Compound	Symmetry	System	Theory	Remark	Result
orthorhombic HfIrCoIn	Imm2, no. 44	-	SevenNet-0 (machine-learned potential)	-	bulk modulus 173 GPa
tetragonal V₅Mo₄Rh	P4/mmm, no. 123	(101) facet, 5.9 Å thick film	r2SCAN meta-GGA	-	work function 3.70 eV
rhombohedral Mg₃Zn₅O₈	R3m, no. 160	neutral O-site vacancy (site 3 of 8), pure-element reservoirs, 48-atom supercell	r2SCAN meta-GGA	-	defect formation energy 6.66 eV
Sr4MgZnSb4	Cm	-	SOGGA	-	mean electron mass 0.28 electron masses
monoclinic Cd₃Hg₂Se₂Te₃	Cm, no. 8	-	HSE06 hybrid DFT	-	energy of formation -0.50 eV per atom
monoclinic Hf₂Ti₂SnS₁₀	C2/m, no. 12	sheet, number of layers: 1	HSE12s	-	theoretical band gap 1.55 eV
orthorhombic Ag₂PO₄	Fddd, no. 70	-	DFT (PBEsol)	-	density of states within about 0.4 eV of the Fermi level 0.343 states/eV per atom
tetragonal MgCdSSe	P4/mmm, no. 123	substitutional Zn on the Mg site, substitution level 1/8	DFT (PBEsol)	-	substitution energy 1.84 eV
tetragonal NiCuIn₄	P4/mmm, no. 123	-	DFT (PBEsol)	-	density of states within about 0.2 eV of the Fermi level 0.352 states/eV per atom
monoclinic Sc₈C₂O	C2/m, no. 12	neutral C-site vacancy, calculated in a cell of 33 atoms	r2SCAN meta-GGA	-	mean outward shift of the defect site's first shell of neighbours 0.085 Å; largest shift of a host atom 0.122 Å
rhombohedral Ni₃Si₄	R-3m, no. 166	-	DFT-LDA	doubtful: it includes the strain energy of another functional's geometry	energy of formation -0.49 eV per atom
hexagonal TaNbInC	P-6m2, no. 187	(11-20) facet, 6.3 Å thick film	r2SCAN meta-GGA	-	density of states within about 0.2 eV of the Fermi level 0.516 states/eV per atom
tetragonal TaPd₉Sb₂	P4/mmm, no. 123	-	PBEsol+SOC	-	energy of formation -0.42 eV per atom
1T-PtS₂	-	substitutional Co on the Pt site, substitution level 1/9	r2SCAN+rVV10	-	lattice constant a 3.539 Å; lattice constant c 4.949 Å; mean distance from the doped site to its 6 nearest neighbours 2.281 Å; change in volume per atom -5.463 %
cubic Po₂S₃O	Pn-3m, no. 224	-	v2-sregTM	-	theoretical band gap 0.00 eV
monoclinic ZrSnS₄	C2/c, no. 15	sheet, number of layers: 1	HSE06+D3	-	theoretical band gap 1.90 eV